Simulation summary

We ran vdW-DF2 on the Ni6Cu5Al (001) surface in No. 71 (16.0 Å thick) and found that its electron work function is 5.18 eV.

When Y5Pd4In in No. 123 is calculated with hybrid DFT (HSE06), the average DOS within approximately ±0.2 eV of the Fermi level is 0.472 states/eV per atom.

When an indium atom occupying an aluminum lattice site (In_Al) in Sc2Pd3Al in No. 164 (1/8 substitution) is calculated with hybrid DFT (HSE06), the average DOS within approximately ±0.4 eV of the Fermi level is 0.430 states/eV per atom.

We ran DFT (PBEsol) on the europium (10-11) surface in No. 194 (11.6 Å thick) and found that its E_surf is 0.63 J/m².

When Zn2CdHgTe3Se in No. 8 is calculated with SevenNet-0+D3(BJ) (machine-learned potential), the arithmetic mean of the Voigt and Reuss shear moduli is 11.20 GPa, the Young's modulus (Voigt–Reuss–Hill average) is 31.11 GPa, the maximum zone-centre vibrational frequency of the computational cell is 182.0 cm-1, the enthalpy of mixing ΔH_mix from the I-42m end members Zn2CdHgSe4 and Zn2CdHgTe4 is 7.080 meV per atom, the ν_VRH is 0.389 and the longitudinal sound velocity v_l (polycrystalline) is 3.136 km/s.

We ran DFT-LDA on Hf4PdPtNi2Si4 in No. 6 and found that its directionally averaged hole effective mass (harmonic mean) is 0.740 m_e and its enthalpy of mixing ΔH_mix from the R3m end members Hf2PtNiSi2 and Hf2PdNiSi2 is 0.248 meV per atom.

When a neutral strontium monovacancy (V_Sr) in Ba2Sr6Au in No. 225 (36-atom supercell) is calculated with DFT (r2SCAN), the average DOS within approximately ±0.4 eV of the Fermi level is 1.142 states/eV per atom.

We ran optPBE-vdW on Y3Ir2Ga9 in No. 12 and found that its average DOS within approximately ±0.4 eV of the Fermi level is 0.271 states/eV per atom.

When an iron atom occupying an aluminum lattice site (Fe_Al) in B8 aluminum monophosphide (1/18 substitution) is calculated with PBEsol+SOC, the average DOS within approximately ±0.4 eV of the Fermi level is 0.261 states/eV per atom, the net spin magnetisation per cell is 1.347 μB, the maximum spin magnetic moment on a single atom is 1.378 μB and the maximum absolute m_orb over all atomic sites is 0.123 μB.

We ran GAM on TiTaNbMn3 in I4/mmm (remark: doubtful: it includes the strain energy of another functional's geometry) and found that its ΔE_f is 0.05 eV/atom.

When the YNiGa (010) surface in No. 62 (4.2 Å thick) is calculated with HSE12, the electron work function is 2.83 eV.

When the Pd6CuAl2 (001) surface in No. 69 (6.1 Å thick) is calculated with hybrid DFT (HSE06), the calculated bandgap is 0.00 eV.